| compound | space group | functional | interband part of Im ε(ω) at a photon energy of 0.5 eV | interband part of Im ε(ω) at a photon energy of 0.75 eV | interband part of Im ε(ω) at a photon energy of 1 eV | interband part of Im ε(ω) at a photon energy of 1.25 eV | interband part of Im ε(ω) at a photon energy of 1.5 eV | interband part of Im ε(ω) at a photon energy of 2 eV |
|---|---|---|---|---|---|---|---|---|
| Sr2Zn4GaAl3 | P-4m2 | DFT-r2SCAN | 33 | 25 | 16 | 16 | 17 | 20 |